Calculated properties

According to r2SCAN, a Zn atom (neighbours O at 1.94, 1.95 and 1.99 Å; nearest metal Zn at 2.85 Å; 1.87 Å from the defect) at an O vacancy (charge +1; the missing O was bonded to 1 In, 1 Ga and 2 Zn; nearest metals Zn at 1.9 Å, Zn at 1.9 Å, In at 2.2 Å, Ga at 2.9 Å and Ga at 3.6 Å) in amorphous indium gallium zinc oxide with an atomic ratio of In:Ga:Zn = 1:1:2 (remark: not checked against measurements; a learned potential made the glass; it may ionize in a larger cell; the isotropic part lacks core polarization; this form is never the stable one in HSE06) has an isotropic ⁶⁷Zn hyperfine coupling constant of 177 MHz, a zinc-67 principal hyperfine parameter A of smallest magnitude of 169 MHz, an intermediate-magnitude principal value of the ⁶⁷Zn hyperfine tensor of 170 MHz and a largest-magnitude ⁶⁷Zn A-tensor principal component of 193 MHz.
According to LAK on r2SCAN geometries, a Zn atom (neighbours O at 1.95, 2.04, 2.06 and 2.08 Å; nearest metal Zn at 2.92 Å; 4.07 Å from the defect) at an O vacancy holding one H (charge 0; as H on metal; the missing O was bonded to 4 Zn; nearest metals Zn at 1.7 Å, Zn at 2.0 Å, Zn at 2.3 Å, Zn at 2.7 Å and Zn at 3.2 Å) in amorphous gallium-zinc oxide (1:2 Ga:Zn) (remark: not checked against measurements; a learned potential made the glass; it may ionize in a larger cell; the isotropic part lacks core polarization; this form is never the stable one in HSE06) has an isotropic ⁶⁷Zn hyperfine coupling constant of 2.0 MHz, a zinc-67 principal hyperfine parameter A of smallest magnitude of -1.2 MHz, an intermediate-magnitude principal value of the ⁶⁷Zn hyperfine tensor of 1.9 MHz and a largest-magnitude ⁶⁷Zn A-tensor principal component of 5.5 MHz.
According to LAK on r2SCAN geometries, a Zn atom (neighbours O at 1.88, 1.91, 1.95 and 2.32 Å; nearest metal Ga at 2.95 Å; 4.86 Å from the defect) at an O vacancy holding one H (charge 0; as H on metal; the missing O was bonded to 1 Ga and 3 Zn; nearest metals Ga at 1.8 Å, Zn at 2.0 Å, Zn at 2.0 Å, Zn at 2.6 Å and In at 3.3 Å) in amorphous indium gallium zinc oxide with an atomic ratio of In:Ga:Zn = 1:3:6 (remark: not checked against measurements; a learned potential made the glass; the isotropic part lacks core polarization; this form is never the stable one in HSE06) has an isotropic ⁶⁷Zn hyperfine coupling constant of 8.6 MHz, a zinc-67 principal hyperfine parameter A of smallest magnitude of 8.2 MHz, an intermediate-magnitude principal value of the ⁶⁷Zn hyperfine tensor of 8.3 MHz and a largest-magnitude ⁶⁷Zn A-tensor principal component of 9.3 MHz.
According to HSE06 on r2SCAN geometries, a Zn atom (neighbours O at 1.97, 2.00, 2.06 and 2.16 Å; H at 1.66 Å; nearest metal Zn at 2.63 Å; 1.66 Å from the defect) at interstitial H (charge 0; as H on metal; nearest metals Zn at 1.7 Å, Ga at 3.0 Å, Zn at 3.4 Å, In at 3.4 Å and In at 3.5 Å) in amorphous indium gallium zinc oxide with an atomic ratio of In:Ga:Zn = 2:1:2 (remark: a learned potential made the glass; the structure isn't a minimum in HSE06; the isotropic part lacks core polarization; this form is never the stable one in HSE06) has an isotropic ⁶⁷Zn hyperfine coupling constant of 3.7 MHz, a zinc-67 principal hyperfine parameter A of smallest magnitude of -9.9 MHz, an intermediate-magnitude principal value of the ⁶⁷Zn hyperfine tensor of -12.6 MHz and a largest-magnitude ⁶⁷Zn A-tensor principal component of 33.6 MHz.
According to HSE06 on r2SCAN geometries, a Zn atom (neighbours O at 1.88, 1.92 and 1.93 Å; nearest metal In at 3.09 Å; 2.01 Å from the defect) at an O vacancy (charge +1; the missing O was bonded to 1 In, 1 Ga and 2 Zn; nearest metals Ga at 1.8 Å, Zn at 2.0 Å, In at 2.3 Å, Zn at 2.6 Å and Ga at 3.5 Å) in amorphous InGaZnO4 of low density (5.53 g/cm³) (remark: not checked against measurements; a learned potential made the glass; the isotropic part lacks core polarization; this form is never the stable one in HSE06) has an isotropic ⁶⁷Zn hyperfine coupling constant of 141 MHz, a zinc-67 principal hyperfine parameter A of smallest magnitude of 133 MHz, an intermediate-magnitude principal value of the ⁶⁷Zn hyperfine tensor of 134 MHz and a largest-magnitude ⁶⁷Zn A-tensor principal component of 155 MHz.
According to r2SCAN, a Zn atom (neighbours O at 1.91, 1.95 and 1.95 Å; nearest metal Zn at 2.77 Å; 3.96 Å from the defect) at an O vacancy holding one H (charge 0; as H on metal; the missing O was bonded to 4 Zn; nearest metals Zn at 1.8 Å, Zn at 1.8 Å, Zn at 2.2 Å, Zn at 2.7 Å and Zn at 3.3 Å) in amorphous gallium-zinc oxide (1:5 Ga:Zn) (remark: not checked against measurements; a learned potential made the glass; it may ionize in a larger cell; the isotropic part lacks core polarization; this form is never the stable one in HSE06) has an isotropic ⁶⁷Zn hyperfine coupling constant of 177 MHz, a zinc-67 principal hyperfine parameter A of smallest magnitude of 167 MHz, an intermediate-magnitude principal value of the ⁶⁷Zn hyperfine tensor of 168 MHz and a largest-magnitude ⁶⁷Zn A-tensor principal component of 197 MHz.
According to r2SCAN, a Zn atom (neighbours O at 1.94, 1.96 and 1.98 Å; H at 1.79 Å; nearest metal Zn at 2.81 Å; 1.79 Å from the defect) at interstitial H (charge 0; as H on metal; nearest metals Zn at 1.8 Å, Zn at 1.8 Å, Ga at 3.1 Å, In at 3.1 Å and Zn at 3.2 Å) in amorphous indium gallium zinc oxide with an atomic ratio of In:Ga:Zn = 1:1:4 (remark: a learned potential made the glass; the structure isn't a minimum in HSE06; the isotropic part lacks core polarization; this form is never the stable one in HSE06) has an isotropic ⁶⁷Zn hyperfine coupling constant of -34.2 MHz, a zinc-67 principal hyperfine parameter A of smallest magnitude of -23.2 MHz, an intermediate-magnitude principal value of the ⁶⁷Zn hyperfine tensor of -34.8 MHz and a largest-magnitude ⁶⁷Zn A-tensor principal component of -44.7 MHz.
At the LAK on r2SCAN geometries level, a Zn atom (neighbours O at 1.93, 2.03 and 2.09 Å; nearest metal Zn at 2.76 Å; 1.88 Å from the defect) with the most spin in its sphere at an O vacancy (charge +1; the missing O was bonded to 4 Zn; nearest metals Zn at 1.9 Å, Zn at 1.9 Å, Zn at 2.1 Å, Zn at 2.8 Å and Ga at 3.3 Å) in amorphous gallium-zinc oxide (1:1 Ga:Zn) (remark: not checked against measurements; a learned potential made the glass; the isotropic part lacks core polarization; this form is never the stable one in HSE06) shows an isotropic ⁶⁷Zn hyperfine coupling constant of 324 MHz, a zinc-67 principal hyperfine parameter A of smallest magnitude of 313 MHz, an intermediate-magnitude principal value of the ⁶⁷Zn hyperfine tensor of 318 MHz and a largest-magnitude ⁶⁷Zn A-tensor principal component of 341 MHz.
According to LAK on r2SCAN geometries, a Zn atom (neighbours O at 1.98, 2.00, 2.02 and 2.07 Å; nearest metal Zn at 2.71 Å; 1.96 Å from the defect) at an O vacancy (charge +1; the missing O was bonded to 1 In, 1 Ga and 2 Zn; nearest metals Ga at 1.9 Å, In at 2.0 Å, Zn at 2.0 Å, Zn at 2.8 Å and Zn at 2.9 Å) in amorphous indium gallium zinc oxide with an atomic ratio of In:Ga:Zn = 5:1:6 (remark: not checked against measurements; a learned potential made the glass; it may ionize in a larger cell; the isotropic part lacks core polarization; this form is never the stable one in HSE06) has an isotropic ⁶⁷Zn hyperfine coupling constant of 25.2 MHz, a zinc-67 principal hyperfine parameter A of smallest magnitude of 21.0 MHz, an intermediate-magnitude principal value of the ⁶⁷Zn hyperfine tensor of 22.5 MHz and a largest-magnitude ⁶⁷Zn A-tensor principal component of 32.1 MHz.